Computed values

HSE06 predicts that an N dangling bond (backed by two Si) with added H near the interface of nitrided SiO2 on Si0.75Ge0.25(110) strained to Si (distance from interface 2 into the Si₀.₇₅Ge₀.₂₅: 0.2 Å) (remark: one site in one model; the defect moves or rebonds away from this site; a lower structure may be missing; this method missed its lab check) has a binding energy (positive if bound) relative to interstitial H 5.3 Å into the amorphous SiO2 (Fermi level at the VBM of Si0.75Ge0.25) of 1.67 eV, a binding energy (positive if bound) relative to interstitial H 5.3 Å into the amorphous SiO2 (Fermi level at mid-gap of Si0.75Ge0.25) of 2.47 eV and a binding energy (positive if bound) relative to interstitial H 5.3 Å into the amorphous SiO2 (Fermi level at the CBM of Si0.75Ge0.25) of 2.34 eV.